Simulation summary

Chlorine on the tellurium site (ClTe) (site 3 of 4) in triclinic MoTe4Br (space group No. 2) (on 1 of 16 sublattice sites) was studied in PBE+D3(BJ) (remark: doubtful), where its net magnetic moment of the simulation cell (spin only) equals 1 Bohr magnetons.
The (10-11) face of AlB2-type MoB2 (d_slab = 8.2 Å) was studied in PET-OMat-S (machine-learned potential), where its γ_surf equals 0.94 J/m².